the reaction WHCp2* → WCp2* + H* on W(110)
functional: rev-vdW-DF2
W-H distance in the transition state (breaking bond): 2.36 Å
magnitude of the transition state's imaginary frequency (rigid slab): 407 cm-1
net Bader charge on the adsorbate in the transition state: -1.47 e
zero-point correction to the forward barrier: -0.09 eV